Simulation summary

DFT (PBE) predicts that a neutral Vac_Ti center (5-fold site) in Ba2YTi3O8 (P4/mmm) (28-atom cell, from the pure elements) has a formation energy of 1.89 eV.
DFT (PBEsol) gives the (100) facet of MnFe6 (C2/m) (10.1 Å film) (remark: doubtful) a density of states within about 0.2 eV of the Fermi level of 1.340 states/eV per atom, a spin polarisation near the Fermi level of -13.36 % and a largest spin moment on one atom of 2.493 μB.
DFT (PBEsol) predicts that a neutral H_i center in Ba2TiNbO6 (P4/mmm) (30-atom cell) has a density of states within about 0.4 eV of the Fermi level of 0.234 states/eV per atom.
DFT (PBEsol) gives Sc2InAl2N5 (R-3m) a formation energy of -1.25 eV/atom.
DFT-LDA gives the (100) surface of Hf4AgCu (C2/m) (17.0 Å film) a work function of 3.56 eV.
r2SCAN meta-GGA predicts that a neutral Vac_Ir center in Re3Ir (I4/mmm) (32-atom cell, Re-rich) has a formation energy of 3.21 eV.
DFT (PBEsol) predicts that a neutral Vac_Ti center in Ba4Ti2PtO10 (Cmce) (34-atom cell) has a mean outward shift of the defect site's first shell of neighbours of 0.169 Å and a largest shift of a host atom of 0.545 Å.
DFT-LDA gives a two-dimensional crystal of α-PtO2 (P-3m1) (2 layers) an electron affinity of 5.55 eV.